Task: estimate the transition-state theory on r2SCAN+rVV10 result for Mn adatom at a close-packed Cu(100) step (remark: this method missed its lab check on barriers; the prefactor is assumed, and may be tenfold off).
Answer: per-path rate constant for interlayer exchange down the step at 25 °C 960 s⁻¹, per-path rate constant for interlayer exchange down the step at 100 °C 80000 s⁻¹, per-path rate constant for interlayer exchange down the step at 250 °C 1.2e+07 s⁻¹ and per-path rate constant for interlayer exchange down the step at 400 °C 2e+08 s⁻¹